## a-Sb₆₀Te₄₀
r²SCAN+rVV10 results
remark: a learned potential made the glass
isochoric specific heat capacity from harmonic phonons at 500 K: 0.199 kJ/(kg K)
isochoric specific heat capacity from harmonic phonons at 600 K: 0.200 kJ/(kg K)

## a-As₁₆Ge₁₄Se₇₀
r²SCAN+rVV10 results
remark: a learned potential made the glass
isochoric specific heat capacity from harmonic phonons at 100 K: 0.221 kJ/(kg K)
isochoric specific heat capacity from harmonic phonons at 150 K: 0.265 kJ/(kg K)
isochoric specific heat capacity from harmonic phonons at 200 K: 0.286 kJ/(kg K)
isochoric specific heat capacity from harmonic phonons at 250 K: 0.298 kJ/(kg K)
isochoric specific heat capacity from harmonic phonons at 300 K: 0.305 kJ/(kg K)
isochoric specific heat capacity from harmonic phonons at 400 K: 0.312 kJ/(kg K)

## a-Si₂₅Sb₁₀As₇Se₅₈
r²SCAN+rVV10 results
remark: a learned potential made the glass
isochoric specific heat capacity from harmonic phonons at 500 K: 0.342 kJ/(kg K)
isochoric specific heat capacity from harmonic phonons at 600 K: 0.346 kJ/(kg K)

## amorphous 40.3In₂O₃-28.8ZnO-27.3MgO-3.6Ga₂O₃ (mol%)
r²SCAN+rVV10 results
remark: a learned potential made the glass
isochoric specific heat capacity from harmonic phonons at 100 K: 0.184 kJ/(kg K)
isochoric specific heat capacity from harmonic phonons at 150 K: 0.274 kJ/(kg K)
isochoric specific heat capacity from harmonic phonons at 200 K: 0.343 kJ/(kg K)
isochoric specific heat capacity from harmonic phonons at 250 K: 0.392 kJ/(kg K)
isochoric specific heat capacity from harmonic phonons at 300 K: 0.427 kJ/(kg K)
isochoric specific heat capacity from harmonic phonons at 400 K: 0.469 kJ/(kg K)

## amorphous W₅₉Mo₃₃Ta₈ alloy
r2SCAN meta-GGA results
remark: a learned potential made the glass; some cells are partly ordered
isochoric specific heat capacity from harmonic phonons at 100 K: 0.112 kJ/(kg K)
isochoric specific heat capacity from harmonic phonons at 150 K: 0.135 kJ/(kg K)
isochoric specific heat capacity from harmonic phonons at 200 K: 0.146 kJ/(kg K)
isochoric specific heat capacity from harmonic phonons at 250 K: 0.151 kJ/(kg K)
isochoric specific heat capacity from harmonic phonons at 300 K: 0.154 kJ/(kg K)
isochoric specific heat capacity from harmonic phonons at 400 K: 0.157 kJ/(kg K)

## amorphous 67.5ZrO₂-24.5Al₂O₃-7.9La₂O₃ (mol%)
r²SCAN+rVV10 results
remark: a learned potential made the glass
isochoric specific heat capacity from harmonic phonons at 500 K: 0.597 kJ/(kg K)
isochoric specific heat capacity from harmonic phonons at 600 K: 0.620 kJ/(kg K)

## a-Si₅₃N₃₀H₁₇ (ρ = 2.178 g/cm³)
r²SCAN+rVV10 results
remark: a learned potential made the glass
isochoric specific heat capacity from harmonic phonons at 100 K: 0.245 kJ/(kg K)
isochoric specific heat capacity from harmonic phonons at 150 K: 0.413 kJ/(kg K)
isochoric specific heat capacity from harmonic phonons at 200 K: 0.558 kJ/(kg K)
isochoric specific heat capacity from harmonic phonons at 250 K: 0.677 kJ/(kg K)
isochoric specific heat capacity from harmonic phonons at 300 K: 0.774 kJ/(kg K)
isochoric specific heat capacity from harmonic phonons at 400 K: 0.914 kJ/(kg K)

## a-Si₀.₉₅Al₀.₀₅O₀.₇₉N₀.₇₉
r²SCAN+rVV10 results
remark: a learned potential made the glass
isochoric specific heat capacity from harmonic phonons at 100 K: 0.198 kJ/(kg K)
isochoric specific heat capacity from harmonic phonons at 150 K: 0.351 kJ/(kg K)
isochoric specific heat capacity from harmonic phonons at 200 K: 0.489 kJ/(kg K)
isochoric specific heat capacity from harmonic phonons at 250 K: 0.608 kJ/(kg K)
isochoric specific heat capacity from harmonic phonons at 300 K: 0.709 kJ/(kg K)
isochoric specific heat capacity from harmonic phonons at 400 K: 0.862 kJ/(kg K)

## amorphous Ge42Sb27Te31
r²SCAN+rVV10 results
remark: a learned potential made the glass
isochoric specific heat capacity from harmonic phonons at 100 K: 0.184 kJ/(kg K)
isochoric specific heat capacity from harmonic phonons at 150 K: 0.212 kJ/(kg K)
isochoric specific heat capacity from harmonic phonons at 200 K: 0.224 kJ/(kg K)
isochoric specific heat capacity from harmonic phonons at 250 K: 0.230 kJ/(kg K)
isochoric specific heat capacity from harmonic phonons at 300 K: 0.234 kJ/(kg K)
isochoric specific heat capacity from harmonic phonons at 400 K: 0.237 kJ/(kg K)

## amorphous 37.9B₂O₃-62.1CaO (mol%)
r²SCAN+rVV10 results
remark: a learned potential made the glass
isochoric specific heat capacity from harmonic phonons at 100 K: 0.333 kJ/(kg K)
isochoric specific heat capacity from harmonic phonons at 150 K: 0.495 kJ/(kg K)
isochoric specific heat capacity from harmonic phonons at 200 K: 0.619 kJ/(kg K)
isochoric specific heat capacity from harmonic phonons at 250 K: 0.718 kJ/(kg K)
isochoric specific heat capacity from harmonic phonons at 300 K: 0.800 kJ/(kg K)
isochoric specific heat capacity from harmonic phonons at 400 K: 0.923 kJ/(kg K)

## amorphous Hf40Y23Al21Zr16 oxynitride with 7% N
r²SCAN+rVV10 results
remark: a learned potential made the glass
isochoric specific heat capacity from harmonic phonons at 100 K: 0.145 kJ/(kg K)
isochoric specific heat capacity from harmonic phonons at 150 K: 0.222 kJ/(kg K)
isochoric specific heat capacity from harmonic phonons at 200 K: 0.284 kJ/(kg K)
isochoric specific heat capacity from harmonic phonons at 250 K: 0.330 kJ/(kg K)
isochoric specific heat capacity from harmonic phonons at 300 K: 0.364 kJ/(kg K)
isochoric specific heat capacity from harmonic phonons at 400 K: 0.408 kJ/(kg K)

## amorphous 44.4ZrO₂-32.1HfO₂-14.2Nb₂O₅-9.3Al₂O₃ (mol%)
r²SCAN+rVV10 results
remark: a learned potential made the glass
isochoric specific heat capacity from harmonic phonons at 500 K: 0.487 kJ/(kg K)
isochoric specific heat capacity from harmonic phonons at 600 K: 0.505 kJ/(kg K)

## a-As₄₁Te₅₉
r²SCAN+rVV10 results
remark: a learned potential made the glass
isochoric specific heat capacity from harmonic phonons at 100 K: 0.185 kJ/(kg K)
isochoric specific heat capacity from harmonic phonons at 150 K: 0.209 kJ/(kg K)
isochoric specific heat capacity from harmonic phonons at 200 K: 0.219 kJ/(kg K)
isochoric specific heat capacity from harmonic phonons at 250 K: 0.225 kJ/(kg K)
isochoric specific heat capacity from harmonic phonons at 300 K: 0.228 kJ/(kg K)
isochoric specific heat capacity from harmonic phonons at 400 K: 0.231 kJ/(kg K)

## a-Si₄₃.₄N₅₁.₉H₄.₇ (ρ = 2.8 g/cm³)
r²SCAN+rVV10 results
remark: a learned potential made the glass
isochoric specific heat capacity from harmonic phonons at 500 K: 0.986 kJ/(kg K)
isochoric specific heat capacity from harmonic phonons at 600 K: 1.06 kJ/(kg K)

## a-Al₀.₃₇Si₀.₃₄B₀.₂₉O₁.₁₃₃N₀.₃₅₈
r²SCAN+rVV10 results
remark: a learned potential made the glass
isochoric specific heat capacity from harmonic phonons at 100 K: 0.240 kJ/(kg K)
isochoric specific heat capacity from harmonic phonons at 150 K: 0.404 kJ/(kg K)
isochoric specific heat capacity from harmonic phonons at 200 K: 0.549 kJ/(kg K)
isochoric specific heat capacity from harmonic phonons at 250 K: 0.674 kJ/(kg K)
isochoric specific heat capacity from harmonic phonons at 300 K: 0.779 kJ/(kg K)
isochoric specific heat capacity from harmonic phonons at 400 K: 0.937 kJ/(kg K)

## amorphous 50SiO₂-19Nb₂O₅-31GeO₂ (mol%)
r²SCAN+rVV10 results
remark: a learned potential made the glass; the cells have voids
isochoric specific heat capacity from harmonic phonons at 100 K: 0.223 kJ/(kg K)
isochoric specific heat capacity from harmonic phonons at 150 K: 0.335 kJ/(kg K)
isochoric specific heat capacity from harmonic phonons at 200 K: 0.424 kJ/(kg K)
isochoric specific heat capacity from harmonic phonons at 250 K: 0.495 kJ/(kg K)
isochoric specific heat capacity from harmonic phonons at 300 K: 0.553 kJ/(kg K)
isochoric specific heat capacity from harmonic phonons at 400 K: 0.636 kJ/(kg K)

## amorphous 91.9SiO₂-8.1Y₂O₃ (mol%)
r²SCAN+rVV10 results
remark: a learned potential made the glass
isochoric specific heat capacity from harmonic phonons at 500 K: 0.857 kJ/(kg K)
isochoric specific heat capacity from harmonic phonons at 600 K: 0.911 kJ/(kg K)

## a-Si₀.₈₉Zr₀.₁₁ON₀.₆₆₇
r²SCAN+rVV10 results
remark: a learned potential made the glass
isochoric specific heat capacity from harmonic phonons at 100 K: 0.201 kJ/(kg K)
isochoric specific heat capacity from harmonic phonons at 150 K: 0.339 kJ/(kg K)
isochoric specific heat capacity from harmonic phonons at 200 K: 0.460 kJ/(kg K)
isochoric specific heat capacity from harmonic phonons at 250 K: 0.563 kJ/(kg K)
isochoric specific heat capacity from harmonic phonons at 300 K: 0.650 kJ/(kg K)
isochoric specific heat capacity from harmonic phonons at 400 K: 0.780 kJ/(kg K)

## amorphous Fe₆₈B₁₄Ga₁₂Zr₆ alloy
r2SCAN meta-GGA results
remark: a learned potential made the glass
isochoric specific heat capacity from harmonic phonons at 100 K: 0.233 kJ/(kg K)
isochoric specific heat capacity from harmonic phonons at 150 K: 0.318 kJ/(kg K)
isochoric specific heat capacity from harmonic phonons at 200 K: 0.366 kJ/(kg K)
isochoric specific heat capacity from harmonic phonons at 250 K: 0.395 kJ/(kg K)
isochoric specific heat capacity from harmonic phonons at 300 K: 0.414 kJ/(kg K)
isochoric specific heat capacity from harmonic phonons at 400 K: 0.435 kJ/(kg K)

## amorphous 34.2In₂O₃-34.9GeO₂-30.9SiO₂ (mol%)
r²SCAN+rVV10 results
remark: a learned potential made the glass
isochoric specific heat capacity from harmonic phonons at 500 K: 0.529 kJ/(kg K)
isochoric specific heat capacity from harmonic phonons at 600 K: 0.551 kJ/(kg K)

## amorphous 88.3SnO₂·11.7In₂O₃
r²SCAN+rVV10 results
remark: a learned potential made the glass
isochoric specific heat capacity from harmonic phonons at 500 K: 0.436 kJ/(kg K)
isochoric specific heat capacity from harmonic phonons at 600 K: 0.450 kJ/(kg K)

## a-As₁₄Se₈₆
r²SCAN+rVV10 results
remark: a learned potential made the glass
isochoric specific heat capacity from harmonic phonons at 100 K: 0.229 kJ/(kg K)
isochoric specific heat capacity from harmonic phonons at 150 K: 0.268 kJ/(kg K)
isochoric specific heat capacity from harmonic phonons at 200 K: 0.287 kJ/(kg K)
isochoric specific heat capacity from harmonic phonons at 250 K: 0.297 kJ/(kg K)
isochoric specific heat capacity from harmonic phonons at 300 K: 0.303 kJ/(kg K)
isochoric specific heat capacity from harmonic phonons at 400 K: 0.309 kJ/(kg K)

## a-Sb₂₅Ge₁₁Se₆₄
r²SCAN+rVV10 results
remark: a learned potential made the glass
isochoric specific heat capacity from harmonic phonons at 500 K: 0.276 kJ/(kg K)
isochoric specific heat capacity from harmonic phonons at 600 K: 0.277 kJ/(kg K)

## a-As₁₁Ge₁₁Se₆₂Te₁₆
r²SCAN+rVV10 results
remark: a learned potential made the glass
isochoric specific heat capacity from harmonic phonons at 100 K: 0.209 kJ/(kg K)
isochoric specific heat capacity from harmonic phonons at 150 K: 0.245 kJ/(kg K)
isochoric specific heat capacity from harmonic phonons at 200 K: 0.263 kJ/(kg K)
isochoric specific heat capacity from harmonic phonons at 250 K: 0.272 kJ/(kg K)
isochoric specific heat capacity from harmonic phonons at 300 K: 0.278 kJ/(kg K)
isochoric specific heat capacity from harmonic phonons at 400 K: 0.283 kJ/(kg K)